HSE06-D3(BJ) on r2SCAN+rVV10 geometries predicts that one H2 molecule on free-standing monolayer 1H-MoS2 with two S vacancies, one in each face and as close as they can be (remark: r2SCAN+rVV10 missed its lab check on the few such cases measured; one such state, which may not be the lowest) has an energy relative to the free gas (dissociated and chemisorbed) of -1.10 eV.
LDA predicts that wurtzite GaN alloyed with Zn and Nb at 4.17% and 2.08% of the cation sites, respectively (zero stress, one Ga₄₅Zn₂NbN₄₈ SQS supercell, coherent switching path through the planar layered-hexagonal structure) (remark: not checked against measurements) has a ferroelectric switching energy barrier of 437.2 meV per formula unit, an energy of the polarization-reversed state with respect to the starting state, for a fixed dopant arrangement of 0.7 meV per formula unit and a half the switched polarization along c of 135.5 μC/cm2.
r2SCAN+rVV10 gives one CO molecule in OSG (SiCOH) with two methyl groups per three Si atoms (modeled as Si₂₇C₁₈O₄₅H₅₄) (solute at rest in its lowest-energy site in one amorphous cell, centred 2.84 Å from the nearest atom of the solute-free host, minimum solute–host separation r(O–H) = 2.72 Å) (remark: the glass is a bond-switching model) a molecular Bader charge of -0.01 e, a guest molecule bond length of 1.134 Å, a maximum atomic displacement of the glass of 0.22 Å and a glass deformation energy E_def of 0.01 eV.
ωB97X-D3(BJ) gives gaseous WHF2 (name: difluorohydridotungsten) (remark: a ground state's spin is unsure) a zero-point vibrational energy (ZPVE) of 0.268 eV.
PBEsol predicts that charge-compensated Gd-doped tetragonal ZrO₂ (P42/nmc) with Gd on 12.5% of cation sites and vacancies on 3.12% of O sites (epitaxial constraint: polar phase (001), biaxial strain -2%, orientation of lowest energy for this phase, 1 SQS, Zr₂₈Gd₄O₆₂) (remark: the same calculation in r2SCAN+rVV10 missed its lab check) has a ⟨ε^S⟩, static relative permittivity of 37.5, a static εr normal to the film (constant strain, C4 axis along the film normal) of 27.5, a lowest principal static dielectric constant at constant strain of 27.3, an intermediate principal clamped static permittivity ε^S of 38.3 and a largest principal low-frequency dielectric constant, clamped (fixed strain) of 47.0.
PBEsol Born charges gives the cell's unreacted Ge-H bonds (3, held in place) around the step Ge-H* + Hf(NEtMe)4 → Ge-Hf(NEtMe)3* + HNEtMe on (2×1)-reconstructed Ge(100) surface with each dimer atom capped by a single H (computational cell 1.3 nm² in area) (remark: not checked against measurements; the product may have lower forms; rough, from few k-points) a total IR intensity of their stretching modes after the reaction step (electric field normal to the surface) of 51 km/mol.
PBE0-D3(BJ)//ωB97X-D3(BJ) predicts that dissociative electron attachment to gas-phase Pd(O₂CH)₂ yielding rearranged Pd(O₂CH)⁻ and O₂CH (remark: not checked against measurements) has a thermochemical reaction threshold ΔE(0 K) of 1.78 eV.
PBEsol (partly with r2SCAN force constants) + T-matrix and Boltzmann transport gives phosphorus substituting for gallium in alpha-Ga₂O₃ (R3̄c) (charge state 0, defect concentration 1×10²⁰ cm⁻³, orientational average) (remark: the same calculation in r2SCAN missed its lab check) a lattice thermal conductivity κL at room temperature in the mass-only approximation for defect scattering of 14.9 W/m-K and a κ_lat at room temperature with the defect modeled as a pure force-constant perturbation of 13.3 W/m-K.
r2SCAN ΔSCF on r2SCAN+rVV10 geometries predicts that a C atom (bonded to 2 H and 2 C; C-C 1.50 Å) of gaseous 1-ethylcyclopentadiene (EtCpH) (free gas-phase molecule) has a C 1s binding energy (referenced to the vacuum level, calibrated to one measured line) of 290.66 eV, a XPS chemical shift of C 1s vs. C bonded to 4 H in CH₄(g) of -0.18 eV, a C 1s CLS in the initial-state approximation, relative to C bonded to 4 H in an isolated CH₄ molecule of 0.67 eV and a screening contribution to the C 1s binding energy shift with respect to C bound to 4 H atoms in gaseous CH₄ of -0.85 eV.
LAK with a full core hole on r2SCAN geometries gives an O atom (neighbours Zn at 2.03 Å (which has 4 O), In at 2.14 Å (5 O), In at 2.16 Å (5 O), In at 2.20 Å (6 O)) in non-crystalline InGaZnO₄ formed by cooling at 3 kelvin per picosecond (defect-free, melt-quenched sample 2, broadened by 1 eV, energy scale aligned to the experimental peak of ZnO) (remark: such values missed their lab check; a learned potential made the glass) a leading-edge position of the O K-edge XAS at σ_abs = 0.25 Mb of 531.85 eV, a centroid energy of the O K-edge absorption spectrum between 528 and 548 eV of 538.27 eV, an oxygen K-edge absorption peak energy (1st of 3 peaks) of 533.0 eV, an energy position of oxygen K-edge XANES peak 2 of 3 of 538.5 eV and a position of the 3rd of 3 oxygen K-edge X-ray absorption peaks of 543.6 eV.
ωB97M-V//r2SCAN+rVV10 gives the reaction O-H* + Ru(tmm)(CO)3 → O-Ru(CO)3(tmm·H)* (Ru(tmm)(CO)3 = tricarbonyl(trimethylenemethane)ruthenium) at a full inhibitor layer of butylphosphonic acid (bound by BuPO3H2 + OH* → PC4H10O3* + H2O; 3.4 per nm²), less one molecule per cell, on a-SiO₂ with an OH site density of 4.1 sites/nm² (1.45 nm² of surface per supercell) (remark: not checked against measurements; one patch of a glass that a learned potential made; the slab has a lower form) an energy of the transition state with respect to the separated reactants of 0.99 eV, an activation barrier from the adsorbed state of 1.80 eV, a change in transition-state energy due to the inhibitor (inhibited − uninhibited, most favorable site on each) of 0.86 eV and a reaction energy from the separated reactants to the adsorbed products of -0.14 eV.
HSE06-D3(BJ)//r2SCAN+rVV10 gives the reaction GeH4(g) + Cl* → H* + GeH3Cl(g) (exchange with a surface group; the two bonds swap partners) at a surface Si atom on Cl-covered Si(001)-2×1, strained by −3.0% in its plane (slab model with a 2.22 nm² lateral cell) (remark: not checked against measurements; includes a rearrangement after desorption) an energetic span δE, max(Ej − Ei) with state j after state i, desorption included of 1.71 eV.
RPBE//r2SCAN+rVV10 gives the reaction Hf* + CH3CN(g) → Hf(CH3CN)* at a top Hf atom (originally bonded to 4 O and 3 Cl) on chlorinated m-HfO₂(1̄11) with 9.2 Cl/nm² (periodic surface cell, 1.31 nm² in area) (remark: not checked against measurements; includes the strain of a crowded layer; may include a rearrangement of the surface) a reaction energy of ligand uptake of -2.87 eV.
PBEsol predicts that perovskite BaTiO3 with 5 Zr for Ti in 8 formula units (one quasi-random cell, stress-free, space group Pm, pseudocubic axes a ≤ b ≤ c) (remark: not checked against measurements; functionals give different space groups) has an a-axis length of 4.094 Å, a b-axis lattice constant of 4.125 Å, a lattice constant c of 4.126 Å, a Vf.u. of 69.68 Å^3, a mean metal–anion–metal bridging angle between octahedra of 172.6 ° and a maximum deviation of the cell angles from 90° of 0.1 °.
scalar-relativistic PBE0 gives an isolated pair of neutral As and Sb atoms (lowest electronic state found, relative to the separate atoms) (remark: not checked against measurements) an E_int at R = 0.7 Å of 819.8 eV, an E_int at R = 0.8 Å of 500.8 eV, an E_int at R = 0.9 Å of 305.5 eV, an E_int at R = 1 Å of 189.3 eV, an E_int at R = 1.1 Å of 120.1 eV and an E_int at R = 1.2 Å of 77.56 eV.
PBEsol predicts that rutile TiO2 with 1 Mg for Ti and 1 O vacancy in 8 formula units (lowest arrangement found, (101) film clamped to the lattice of SnO2, space group P1, the ideal rutile cell's axes) (remark: the same calculation in r2SCAN+rVV10 missed its lab check; for one orientation of the dopants; the cell is polar, so this may be a frozen ferroelectric's response; r2SCAN+rVV10 missed a lab check of how strain shifts anatase's soft mode; undoped rutile TiO2 comes out much too soft) has a soft phonon frequency for polarization along a of 73 cm-1, a soft-mode frequency (E ∥ b) of 189 cm-1, a soft-mode wavenumber along c of 73 cm-1, a relative contribution of the soft mode to the lattice dielectric constant along a of 0.22, a Δε_soft/ε_ion along b of 0.46 and a Δε_soft/ε_ion along c of 0.73.
LAK on r2SCAN geometries predicts that an O atom (bonded to 1 Ga and 2 Zn; 1.81 Å from the defect) at an O vacancy holding two H (charge +2; as one H on metal and a hydroxyl; the missing O was bonded to 1 In, 1 Ga and 2 Zn; nearest metals Ga at 1.9 Å, Zn at 2.0 Å, Zn at 2.2 Å, In at 3.1 Å and Ga at 3.5 Å) in amorphous phase of In-Ga-Zn-O with 1:3:6 cation stoichiometry (remark: such values missed their lab check; a learned potential made the glass) has a ¹⁷O NMR quadrupolar coupling parameter C_Q of -4.20 MHz.
rev-vdW-DF2//r2SCAN+rVV10 gives the reaction Ru(tmm)(CO)3 → Ru(tmm)(CO)2* + CO* (Ru(tmm)(CO)3 = tricarbonyl(trimethylenemethane)ruthenium) at a full inhibitor layer of benzaldehyde (bound by benzaldehyde → C7H5O* + ½ H2; 2.5 per nm²), less one molecule per cell, on bare Ru(0001) (1.57 nm² cell) (remark: not checked against measurements; the inhibitors move aside, over an unknown barrier; the top may be a constrained point on the way into the layer) an energy of the transition state with respect to the separated reactants of -0.14 eV and a change in transition-state energy due to the inhibitor (inhibited − uninhibited, most favorable site on each) of 3.20 eV.
PBE0-D3(BJ)//ωB97X-D3(BJ) predicts that the homogeneous gas-phase silylation step MoO₂Cl₂ + SiHCl₃ → MoO₂(SiCl₃)Cl + HCl (remark: not checked against measurements; a species has a lower, rearranged form) has an enthalpy of reaction at 298 K of 109.2 kJ/mol.
r2SCAN+rVV10 predicts that the reaction Mg-O + H2O → Mg-OH + H-O of one molecule with one Mg-O bond in non-crystalline MgAl₂O₄ (at one 2.14 Å bond picked for a low product, with the attacked Mg bonded to 5 O, and the leaving O to 2 Al and 2 Mg at angles of 106°, 116° and 130° to the bond) (remark: barely checked against measurements; a learned potential made the glass; other bonds change too; probably about 0.2 eV too low, to judge by coupled cluster on molecules; the search is unsure in glasses with a metal; includes a lasting rearrangement of the glass) has a saddle-point energy (isolated molecule + pristine glass taken as zero) of 0.03 eV.
TASK on r2SCAN geometries gives InGaZnO₄ (R3m) containing 3.1×10²¹ cm⁻³ of Sb_Ga defects (25% of Ga sites) (layered Ga/Zn ordering, periodically repeated neutral impurities, r2SCAN lattice of the pure host crystal, spin-orbit coupling not included) (remark: not checked against measurements) a theoretical band gap Eg of the undoped host of 2.669 eV and a theoretical occupied–unoccupied gap of the doped cell on the sampled k-grid of 1.719 eV.
optB88-vdW//PBE0-D3(BJ) gives the gas-phase reaction Ta(CH3)3Cl2 → Ta(CH2)(CH3)Cl2 + CH4 (remark: the same calculation in ωB97M-V missed its lab check on main-group barriers) an activation enthalpy ΔH‡ at 298 K, one step of 148.9 kJ/mol.
DD-r2SCAN gives an oxygen vacancy defect in HfSiO₄ (I4₁/amd) (ground-state structure at each charge state q) (remark: not checked against measurements) a defect relaxation volume for q = 0 of -3.3 Å^3, a dE_f/dε for biaxial strain in the (001) plane, tension positive, q = 0 of 51 meV/%, a strain sensitivity of the defect formation energy under [100] uniaxial tensile stress, signed minimum over orientations (q = 0) of 16 meV/% and a rate of change of the formation energy with uniaxial-stress tensile strain along [100], q = 0, highest value over orientations of 32 meV/%.
r2SCAN+rVV10 gives the reaction AlMe3 → C3H8Al* + H* (by C-H scission; AlMe3 = trimethylaluminium) at a full inhibitor layer of acetic acid (bound by AcOH → C2H3O2* + ½ H2; 7.4 per nm²), less one molecule per cell, on bare W(110) (1.48 nm² cell) (remark: not checked against measurements; the inhibitors move aside, over an unknown barrier) an energy of the transition state with respect to the separated reactants of 0.26 eV, an activation barrier from the adsorbed state of 0.71 eV, a change in transition-state energy due to the inhibitor (inhibited − uninhibited, most favorable site on each) of 2.08 eV and a reaction energy from the separated reactants to the adsorbed products of -0.39 eV.
r2SCAN gives an O vacancy (charge +1; the missing O was bonded to 3 In; nearest metals In at 2.1 Å, In at 2.4 Å, In at 3.2 Å, In at 3.3 Å and Ga at 3.5 Å) in amorphous phase of In-Ga-Zn-O with 3:2:1 cation stoichiometry (remark: not checked against measurements; a learned potential made the glass; it may ionize in a larger cell; this form is never the stable one in HSE06) an RMS field spread σB of the whole In, Ga and H EPR hyperfine pattern about its center of gravity of 239.0 mT, a standard deviation of the full EPR spectrum due to In, Ga and H hyperfine splittings excluding the largest-contributing nucleus of 93.3 mT and a participation ratio P of the spin distribution (~170-atom cell, whole cell = 1) of 0.137.
rev-vdW-DF2 with spin-orbit coupling predicts that the AbA-CaC-AbA-BaB stacking polytype of 4-layer WS₂ (stacking listed bottom to top, anions in uppercase) (remark: not checked against measurements) has a contribution of layer 1 from the bottom to the conduction band minimum of 17 %, a contribution of layer 2 from the bottom to the conduction band minimum of 49 %, a contribution of layer 3 from the bottom to the conduction band minimum of 29 % and a contribution of layer 4 from the bottom to the conduction band minimum of 5 %.
HSE06 on r2SCAN geometries predicts that an O atom (bonded to 1 In and 3 Ga; 3.33 Å from the defect) at interstitial H (charge -1; as a hydroxyl; nearest metals Ga at 2.5 Å, Ga at 2.6 Å, Ga at 2.6 Å, Ga at 2.6 Å and In at 2.6 Å) in amorphous In-Ga-Zn oxide (In:Ga:Zn = 1:2:1) (remark: such values missed their lab check; a learned potential made the glass; metals trap two of the electrons, and in HSE06 such forms are almost never as stable as charge +1) has a ¹⁷O NMR quadrupolar coupling parameter C_Q of 3.88 MHz.
PBE0-D3(BJ)/SMD//B3LYP-D4 with no outer waters predicts that the reaction [Cd(H₂O)₇]²⁺ + C₆H₅O₇³⁻ ⇌ [Cd(C₆H₅O₇)(H₂O)₅]⁻ + 2 H₂O in aqueous solution (ligand, in any protonation state: citrate) (remark: the same calculation in ωB97M-V/SMD missed its lab check; the method's mean absolute error on like measurements is 8.8 log units) has a log10 K_assoc at T = 25 °C of 16.2.
LAK on r2SCAN geometries gives an O atom (of a hydroxyl; neighbours In at 2.27 Å (which has 6 O), In at 2.30 Å (5 O), In at 2.32 Å (6 O); H at 0.977 Å; 0.98 Å from the defect) at interstitial H (charge -1; as a hydroxyl; nearest metals In at 2.3 Å, In at 2.4 Å, In at 2.4 Å, In at 2.8 Å and In at 2.9 Å) in amorphous phase of In-Ga-Zn-O with 3:1:2 cation stoichiometry (remark: such values missed their lab check; a learned potential made the glass; it may ionize in a larger cell; metals trap two of the electrons, and in HSE06 such forms are almost never as stable as charge +1) a ¹⁷O NMR quadrupolar coupling parameter C_Q of -6.27 MHz and an electric field gradient asymmetry parameter of 0.10.
r2SCAN+rVV10 gives a polar o-phase (Pca21) Hf₀.₅Zr₀.₅O₂ (100) film with 6 layers of metal ions and vacuum on both sides (polar along c, Hf and Zr ordered in alternate layers, after adsorption of 2 NH₃ on each face of the 26 Å² cell) (remark: not checked against measurements) a distance between cation planes 1 and 2, counting from the positively polarised side of 2.687 Å, a distance between cation planes 2 and 3, counting from the positively polarised side of 2.645 Å, a distance between cation planes 3 and 4, counting from the positively polarised side of 2.634 Å, a distance between cation planes 4 and 5, counting from the positively polarised side of 2.635 Å and a distance between cation planes 5 and 6, counting from the positively polarised side of 2.640 Å.
HSE06 on r2SCAN+rVV10 geometries predicts that a 3-layer stack of InSe in AbbA BccB AbbA stacking (sites lettered from the bottom, anions in capitals) (remark: not checked against measurements) has a contribution of layer 2 from the bottom to the conduction band minimum of 42 % and a contribution of layer 3 from the bottom to the conduction band minimum of 29 %.
r2SCAN+rVV10 predicts that rock salt AlN with In on 33.3% of the cation sites (stress-free, one quasi-random Al32In16N48 cell) has an average AIM (Bader) charge of Al of 2.52 e, an average AIM (Bader) charge of In of 1.71 e and an average AIM (Bader) charge of N of -2.25 e.